We ran r²SCAN with HSE06 band edges on Be vacancy in BeS [R3m] (site 3a at 0 0 0.68) (remark: further charges may be stable) and found that its zero-phonon line for electron capture in charge state -1 is 2.25 eV, its E_rel (e⁻ capture at q = -1) is 0.41 eV, its ⟨ħω⟩ (e⁻ capture, initial q = -1) is 73 meV, its lower bound on the Huang–Rhys factor S for electron capture in charge state -1 is 5.6, its classical electron capture barrier for charge state -1 is 2.09 eV and its luminescence peak if a centre of charge -1 captures an electron radiatively is 1.85 eV. When C on O's site in SrAu2O4 [I41/a] is calculated with r²SCAN with HSE06 band edges, the unpaired electron number in the q = +1 state is 1 and the unpaired electron number in the q = 0 state is 0.00.